1. Cs2CuMnI2Cl4 (space group Fmmm): GGA-PBEsol (remark: doubtful: the cell and its end members may not have kept one structure) Cs2CuMnCl6–Cs2CuMnI6 mixing energy (I4/mmm endmembers as reference) 29.05 meV atom⁻¹
2. Cs2CuMnI3Cl3 (space group Fmm2): SevenNet-0 (machine-learned potential) (remark: doubtful: the cell and its end members may not have kept one structure) Cs2CuMnCl6–Cs2CuMnI6 mixing energy (I4/mmm endmembers as reference) 15.02 meV atom⁻¹